1. adsorbate-free Rh(111) surface, ordered monolayer of the phosphonic acid C11H26NO3P (R-PO(OH)2 → RPO3H* + ½ H2, R = 11-aminoundecyl), 4.02 molecules per nm², 1 per cell: optB88-vdW on rev-vdW-DF2 geometries (remark: this kind of calculation missed its lab check; such changes were mostly too negative; noisy by about 0.05 eV) change in work function on coating -2.03 eV